DFT results

r²SCAN ΔSCF run on m-HfO2, complex of Nb incorporated on the Hf sublattice and a F interstitial defect (Nb_{Hf}–F_{i}), charge 0, atom: Nb with 7 O at 1.90 to 2.26 Å, part of the defect (remark: such values missed their lab check, which had only other elements) finished: Nb 3d core-level shift with respect to Nb_Hf in the +1 charge state = -0.31 eV, initial-state term of ΔEB(Nb 3d) (reference: Nb on the Hf site, defect charge +1) = -0.32 eV, final-state component of the Nb 3d CLS (vs. Nb_Hf with q = +1) = 0.01 eV
r²SCAN ΔSCF run on baddeleyite (ZrO2), complex of Nb incorporated on the Zr sublattice and Sr incorporated on the Zr sublattice (Nb_{Zr}–Sr_{Zr}), charge -1, atom: Nb with 7 O at 1.84 to 2.26 Å, part of the defect (remark: such values missed their lab check, which had only other elements) finished: Nb 3d core-level shift with respect to Nb_Zr in the +1 charge state = -0.51 eV, initial-state term of ΔEB(Nb 3d) (reference: Nb on the Zr site, defect charge +1) = -0.57 eV, final-state component of the Nb 3d CLS (vs. Nb_Zr with q = +1) = 0.06 eV